First-principles data

With HSE06-D3(BJ)//r2SCAN+rVV10, we obtain for the etch step (*O)2SiF2 + HF(g) → (*O)SiF3 + *OH (HF breaking the Si-O back bond) on a-SiO₂ surface at a coverage of 4.1 F nm⁻² (Si site with initial bond lengths Si-F 1.56, 1.58 Å and Si-O 1.60, 1.61 Å, breaking the 1.61 Å bond, 1.45 nm² cell) (remark: r2SCAN+rVV10 missed its lab check on barriers; one patch of a glass that a learned potential made; one site of one small amorphous model; the surface is metastable, as it has a lower form) a ΔE‡ relative to the adsorbed reactants of 1.05 eV, an energy of the transition state with respect to the infinitely separated reactants of 0.84 eV, a reverse barrier of 1.15 eV and an Ea,overall (largest value of later-state energy minus earlier-state energy) of 1.05 eV.